Computed values

With DFT (LDA), we obtain for MgPb2SnS4 (C2/m) a heat of formation of -0.77 eV per atom.
Calculations on ScNi2Ga2 (I4/mmm, #139) with DFT (LDA) (remark: doubtful: it includes the strain energy of another functional's geometry) yield a heat of formation of -0.53 eV per atom.
Calculations on CoZnSn2O6 (R3, #146) with DFT-r2SCAN yield a heat of formation of -1.62 eV per atom.
Calculations on BiInSe2 (R-3m, #166) with DFT (LDA) (remark: doubtful: it includes the strain energy of another functional's geometry) yield a heat of formation of -0.37 eV per atom.
With vdW-DF-C09, we obtain for MgTaAu2 (Pmmm) a heat of formation of -0.26 eV per atom.
With DFT-PBEsol, we obtain for AlIn3S2Se4 (Cm, #8) a heat of formation of -0.57 eV per atom.
Calculations on Au2AgIn (I-4m2, #119) with DFT-r2SCAN yield a heat of formation of -0.15 eV per atom.
Calculations on W3Nb (Cmcm, #63) with DFT-HSE06 (remark: doubtful: it includes the strain energy of another functional's geometry) yield a heat of formation of -0.05 eV per atom.
With DFT-r2SCAN, we obtain for LaPt3Zn2 (P6/mmm, #191) a heat of formation of -0.93 eV per atom.
Calculations on Cs2PbH4 (I4/mmm, #139) with vdW-DF2 yield a heat of formation of -0.08 eV per atom.
Calculations on ordered CdS0.25Te0.75 (Amm2, #38) with DFT-PBEsol yield a heat of formation of -0.40 eV per atom.
With PET-OMAD-S (machine-learned potential), we obtain for Ba4CuAu3 (P-6m2) a heat of formation of -0.41 eV per atom.